DFT results

Q: What does DFT-r2SCAN give for Ni4Ga3Al (space group R3)?
A: The shear modulus G is 75.5 GPa, the E is 197 GPa, the Poisson coefficient is 0.30, the D$_{calc}$ is 8.04 g cm⁻³, the bulk modulus of elasticity is 168 GPa and the universal elastic anisotropy index is 0.08.

Task: estimate the DFT-r2SCAN result for NaPt$_3$O$_4$ (space group Pm$\bar{3}$n, no. 223).
Answer: shear modulus G 72.6 GPa, E 196 GPa, Poisson coefficient 0.35, D$_{calc}$ 12.1 g cm⁻³, bulk modulus of elasticity 220 GPa and universal elastic anisotropy index 0.03

Task: estimate the r2SCAN+rVV10 result for C$_{10}$H$_{13}$O$_{11}$Pr (space group P$\bar{1}$, no. 2).
Answer: shear modulus G 12.0 GPa, E 31.5 GPa, Poisson coefficient 0.31, D$_{calc}$ 2.28 g cm⁻³, bulk modulus of elasticity 24.7 GPa and universal elastic anisotropy index 2.2

Task: estimate the DFT-r2SCAN result for UAsSe (space group P4/nmm, no. 129).
Answer: shear modulus G 51.3 GPa, E 128 GPa, Poisson coefficient 0.24, D$_{calc}$ 9.37 g cm⁻³, bulk modulus of elasticity 82.2 GPa and universal elastic anisotropy index 0.20
When it is measured, the density is 9.831 g/cm³ (PbFCl type, X-ray diffraction) and the bulk modulus is 99 GPa.

Q: What does DFT-r2SCAN give for MgZr$_4$O$_9$ (space group C2/m, no. 12)?
A: The shear modulus G is 75.2 GPa, the E is 197 GPa, the Poisson coefficient is 0.31, the D$_{calc}$ is 5.36 g cm⁻³, the bulk modulus of elasticity is 169 GPa and the universal elastic anisotropy index is 0.67.

Task: estimate the DFT-r2SCAN result for Sc2IrPd (space group Fm-3m).
Answer: shear modulus G 48.7 GPa, E 132 GPa, Poisson coefficient 0.35, D$_{calc}$ 9.41 g cm⁻³, bulk modulus of elasticity 149 GPa and universal elastic anisotropy index 0.40

Q: What does r2SCAN+rVV10 give for Ni$_3$P$_2$S$_8$ (space group P$\bar{3}$m1, no. 164)?
A: The shear modulus G is 12.7 GPa, the E is 32.1 GPa, the Poisson coefficient is 0.27, the D$_{calc}$ is 3.04 g cm⁻³, the bulk modulus of elasticity is 23.1 GPa and the universal elastic anisotropy index is 1.1.

Q: What does r2SCAN+rVV10 give for BaSr$_3$Pt$_2$ (space group C2/m, no. 12)?
A: The shear modulus G is 8.8 GPa, the E is 23.1 GPa, the Poisson coefficient is 0.30, the D$_{calc}$ is 5.55 g cm⁻³, the bulk modulus of elasticity is 18.5 GPa and the universal elastic anisotropy index is 0.71.